Calculated properties

AuAg5 (space group P4/mmm) by EAM (force field) -> volume 17.0 Å³ per atom
Hf₂Ti₃Al₂C₃ (space group R3̄m, No. 166), titanium-site tantalum (3-fold site), 1 in 12 by PBEsol -> substitution energy 0.06 eV
CrPt₂Ni (space group P4/mmm, No. 123), chromium-site tungsten, 12.5% W by HSE06 -> density of states within about 0.4 eV of the Fermi level 0.411 states/eV per atom, spin polarisation near the Fermi level 35.12 %, net spin moment of the cell 33.67 μB, largest spin moment on one atom 3.518 μB
Y₃Te₂Se (space group I4/mmm, No. 139), (100) slab, 8.4 Å film by GAM -> work function 3.20 eV
Ta₃VW₄ (space group P4/mmm, No. 123), (110) slab, 4.5 Å film by r2SCAN+D3(BJ)-ATM+SOC -> calculated band gap 0.00 eV
Pt2AuCu (space group P63/mmc), (11-20) surface, 6.9 Å film by PBEsol -> surface energy 1.94 J/m²
CdZn₅Te₆ (space group R3, No. 146), neutral tellurium vacancy (site 3 of 4), 24-atom cell, from the pure elements by r2SCAN+SOC (remark: doubtful: it includes the strain energy of another functional's geometry) -> formation energy 3.37 eV
CuAsSe (space group Pnma), (100) surface, 5.8 Å film by HSE06 (remark: doubtful: it includes the strain energy of another functional's geometry) -> surface energy 0.27 J/m²
YCo2BGe (space group I4mm) by r2SCAN -> lattice constant a 3.716 Å, lattice constant c 9.751 Å, density 7.158 g/cm³, mean distance to the nearest neighbour 2.259 Å, shortest distance between two atoms 2.042 Å
ordered Sr₀.₅Ca₀.₅PdGa₂Si (space group C2, No. 5) by HSE06 -> density of states within about 0.4 eV of the Fermi level 0.253 states/eV per atom, energy of mixing from CaPdGa2Si and SrPdGa2Si in the Imm2 structure 3.165 meV/atom
Ir₂Pt, (010) film, about 12 Å thick, with Co for the outermost Ir by vdW-DF-cx -> work function 5.29 eV
Li₃AlGa₂O₆ (space group Cm, No. 8) by HSE06 -> calculated smallest direct gap 2.844 eV
ordered LaSe₀.₅S₀.₅Te₂ (space group Amm2, No. 38), sheet, 2 layers by LDA -> calculated band gap 0.00 eV
ScSiSe₃ (space group R3̄, No. 148), sheet, 1 layer by HSE12 -> electron affinity 4.50 eV
ordered InP₀.₂₅As₀.₇₅ (space group Pmn2₁, No. 31), (110) slab, 8.3 Å film by HSE06 -> ionization potential 5.19 eV
stannite Cu₂ZnSnSe₄, tin-site yttrium, 1 in 4 by SOGGA11 -> calculated gap between filled and empty levels 0.000 eV
GeClBr (space group Pmn2₁, No. 31), germanium-site gold, 1 in 8 by DSH -> calculated widest gap near the Fermi level 2.653 eV, calculated gap between filled and empty levels 0.000 eV
Pd₃Cd (space group Pm3̄m, No. 221) by r2SCAN -> lattice constant a 3.997 Å, density 11.23 g/cm³, mean distance to the nearest neighbour 2.826 Å, mean distance from Cd to its 12 nearest neighbours 2.826 Å
Ag₂BiF₈ (space group C2/m, No. 12) by r2SCAN+D3(BJ) (remark: doubtful: it includes the strain energy of another functional's geometry) -> formation energy -1.67 eV per atom
ordered Ga₁.₂₅Al₀.₇₅NP (space group Pm, No. 6), neutral phosphorus vacancy (site 4 of 4), 32-atom cell, from the pure elements by HSE06 (remark: doubtful: it includes the strain energy of another functional's geometry) -> formation energy 1.91 eV
Ni₂AgCu₅ (space group Pmm2, No. 25), (110) slab, 6.2 Å film by r2SCAN+rVV10 -> work function 4.89 eV
Te₂Se (space group P6₃mc, No. 186), sheet, 1 layer by LDA (remark: doubtful) -> ionization potential 5.93 eV
RbCrS₂O₈ (space group P3̄, No. 147), sulfur-site tellurium, 1 in 6 by ωB97X -> calculated widest gap near the Fermi level 9.693 eV, calculated gap between filled and empty levels 9.693 eV, net spin moment of the cell 9 μB, largest spin moment on one atom 2.823 μB
Cs₂I₃BrF₂ (space group I4mm, No. 107) by r2SCAN+rVV10 -> volume 36.2 Å³ per atom
ScBN2 (space group P3m1), (11-20) surface, 9.1 Å film by r2SCAN -> electron affinity 1.29 eV
GaAlAs2 (space group Pm), neutral As interstitial, 48-atom cell, from the pure elements by HSE06 (remark: doubtful: it includes the strain energy of another functional's geometry) -> formation energy 3.65 eV
Fe₂Pt₃Ni (space group P4/mmm, No. 123), (110) slab, 7.6 Å film by HSE06 (remark: doubtful: the run may have ended in a false, metastable or unconverged electronic or spin state) -> density of states within about 0.2 eV of the Fermi level 0.326 states/eV per atom, spin polarisation near the Fermi level -30.66 %, largest spin moment on one atom 3.642 μB
NbRu₃ (space group P6₃/mmc, No. 194), (0001) slab, 8.7 Å film by r2SCAN -> mean distance to the nearest neighbour 2.568 Å, distance between the film's outermost nuclei 6.449 Å, shortest distance between two atoms 2.557 Å
U₄ReOsAl₆ (space group P3̄m1, No. 164), (101̄0) slab, 9.0 Å film by r2SCAN (remark: doubtful: the cells may differ in a second way, such as a distortion that only some of them made, so their differences needn't come from the stated change) -> net magnetic moment 0.38 μB per atom
K₂AgAuTe₂ (space group P6̄m2, No. 187) by WC -> density of states within about 0.2 eV of the Fermi level 0.032 states/eV per atom
Co₂Pd₂Ni (space group I4mm, No. 107) by PBEsol -> transverse speed of sound in a polycrystal 2.962 km/s, elastic Debye temperature 429.0 K
LiCu₃ (space group R3̄m, No. 166) by AM05 -> density of states within about 0.4 eV of the Fermi level 0.282 states/eV per atom